Calculated properties

compound; space group; method; shear modulus μ [GPa]; tensile modulus [GPa]
monoclinic Ca₃Ag₂Cl₈; C2/m; DFT-r2SCAN; 8; 21
tetragonal Hf₃In₄; P4/mbm; DFT-PBEsol; 41; 106
In4Sb3P; I-42m; r2SCAN+rVV10; 25; 64
Hf2CN; R-3m; DFT-r2SCAN; 196; 469
rhombohedral BaNi₂(AsO₄)₂; R3̄; DFT-r2SCAN; 45; 111
TlEr3Te2; C2/m; r2SCAN+rVV10; 34; 87
YAB (YAl3(BO3)4); R32; DFT-r2SCAN; 92; 239
orthorhombic Sr₃MgGeN₄; Pnna; DFT-r2SCAN; 44; 113